Calculated properties

At the TASK level, the (0001) surface of Rh2In3 (space group P-3m1) (21.9 Å film) shows a work function of 4.1 eV. At the HSE12s level, a (110)-oriented YScRhPt surface (space group P4mm) (d_slab = 4.7 Å) shows a work function of 3.3 eV. According to DFT-LDA, a (100)-oriented CoPdP surface (space group P4/nmm) (d_slab = 7.1 Å) has a work function of 5.1 eV. According to r2SCAN meta-GGA, a (110)-cut slab of IrCo2Al (approximately 7 Å thick, with Ag on the outermost Al sites) (remark: doubtful) has a work function of 4.8 eV. At the DFT (PBEsol) level, a (100)-oriented Ta6CrRu surface (space group I4/mmm) (d_slab = 6.7 Å) shows a work function of 4.7 eV. According to DFT-LDA, a (110)-oriented Sc3NiZn2 surface (space group P4/mmm) (d_slab = 6.8 Å) has a work function of 3.3 eV. According to r2SCAN meta-GGA, the (110) surface of Fe2CoAl (space group F-43m) (9.9 Å film) has a work function of 4.7 eV. At the r2SCAN meta-GGA level, a (100)-oriented Zr3CP surface (space group Cmcm) (d_slab = 3.4 Å) shows a work function of 3.1 eV. According to r2SCAN meta-GGA, a 2D sheet of TiTe (space group P4/nmm) (4-layer) has a work function of 3.8 eV. According to r2SCAN meta-GGA, a (11-20)-oriented BaRh2Zn surface (space group R-3m) (d_slab = 8.8 Å) has a work function of 3.3 eV. According to DFT (PBEsol), a (10-10)-oriented BaPd2Au surface (space group R-3m) (d_slab = 5.3 Å) has a work function of 3.5 eV. According to optB86b-vdW, a (101)-oriented Hf3Fe2In surface (space group P4/mmm) (d_slab = 11.7 Å) has a work function of 3.9 eV.